Calculated properties

Within LAK on r2SCAN geometries, an In atom (bonded to 4 O; 3.36 Å from the defect) at interstitial H (charge -1; as a hydroxyl; nearest metals Zn at 2.5 Å, In at 2.8 Å, In at 3.0 Å, In at 3.1 Å and Zn at 3.2 Å) in amorphous oxide with a metal composition of In:Ga:Zn = 2:1:2 (remark: such values missed their lab check, which had only other elements; a learned potential made the glass; metals trap two of the electrons, and in HSE06 such forms are almost never as stable as charge +1) is found to have an indium-115 quadrupolar coupling C_Q of 224 MHz.
Within rev-vdW-DF2, the band of the antisymmetric Si-O stretch of O bonded to Ga and Si (mixed with the Ga-O stretch of O bonded to Ga and Si; one mode per cell) at the reacting site after the step O-H* + O-SiH2(NEt2)* → (O)2SiH2* + HNEt2 (earlier: SiH2(NEt2)2 binds at O-H and loses NEt2 as HNEt2) on a-InGaZnO₄ (6.9 OH/nm²) (simulation cell of 1.2 nm²) (remark: not checked against measurements; one small patch, and a learned potential made the glass; the product may have lower forms) is found to have an integrated IR absorption intensity per cell, polarised along the surface normal of 0.0 km/mol.
an Y adatom on Ti(0001) was studied in PBEsol (remark: the same calculation in r2SCAN+rVV10 missed its lab check on metal adatoms; the program warned about an electronic state), where its adsorption energy relative to the free atom (negative = bound) equals -5.149 eV.
SiMe3(NMe2) adsorbed on Ge(100)-(2×1), with one SH and one H on each dimer, and every SH on the same side of the row (coverage 0.78 per nm², reacted: SiC5H16N (with H from the surface, unbound)) was studied in r2SCAN+rVV10 (remark: not checked against measurements; other products may be lower), where its reactive adsorption energy relative to the gas-phase molecule (negative = exothermic) equals -0.84 eV.
a Si vacancy with added H near the interface of SiO2 on Si0.75Ge0.25(001) strained to Si (depth in Si₀.₇₅Ge₀.₂₅ = 0.9 Å, relative to interface 1) was studied in TASK (remark: one site in one model; the passivant doesn't stay bonded at the defect; the defect moves or rebonds away from this site; includes a wider rearrangement of the stack; the same calculation in HSE06 missed its lab check), where its ε(0/-1) − E_VBM, Si₀.₇₅Ge₀.₂₅ equals 0.52 eV.
a regular Si-Si bond with added OH near the interface of nitrided SiO2 on Si(001) (z = 1.2 Å into Si, with z = 0 at interface 1) was studied in r2SCAN (remark: one site in one model; a lower structure may be missing; not checked against measurements), where its reaction energy for passivation exchanging atoms with gas-phase O₂ and H₂, Fermi level at mid-gap of Si, exothermic negative equals -2.95 eV and its reaction energy ΔE of defect + H₂O → passivated defect + 1/2 H₂ (Fermi level at Si midgap, negative when exothermic) equals -0.47 eV.
Within r2SCAN, a Ga atom (bonded to 4 O; 3.07 Å from the defect) at interstitial H (charge +1; as a hydroxyl; nearest metals Ga at 2.3 Å, Ga at 2.4 Å, Ga at 2.6 Å, Zn at 2.6 Å and Ga at 3.1 Å) in amorphous Ga-Zn oxide (Ga:Zn = 5:1) (remark: such values missed their lab check; a learned potential made the glass; the sign means little, as η is near 1) is found to have a ⁷¹Ga quadrupole coupling constant (C_Q) of -9.5 MHz and an EFG asymmetry parameter η of 0.95.
the Si–O bond-breaking reaction of the OH⁻ anion with the tin silicate cluster SiF₃-OSn(OH)₃ in water (plus 3 explicit H2O, etchant conc. 1 M, proceeding associatively) was studied in r2SCAN-D4/SMD//B3LYP-D4 (remark: this method missed its lab check; includes the metal's uptake of water; the metal may hold too few waters; forms with a further bridge, which can be much lower, were left out), where its relative Gibbs energy of the pre-reactive complex (25 °C, separated reactants as zero) equals -110.9 kJ/mol, its Gibbs free energy of the first transition state (Si-O bond formation and H transfer) relative to the separated reactants at 25 °C equals -93.9 kJ/mol, its Gibbs free energy of the first intermediate (adduct) relative to the separated reactants at 25 °C equals -107.1 kJ/mol, its Gibbs energy ΔG at 25 °C of transition state 2 (2 hydrogen transfers) referenced to infinitely separated reactants equals -90.9 kJ/mol, its ΔG(IM2) relative to isolated reactants (adduct, T = 25 °C) equals -104.8 kJ/mol and its ΔG(TS3, Si–O formation) vs. separated reactants at 25 °C equals -86.1 kJ/mol.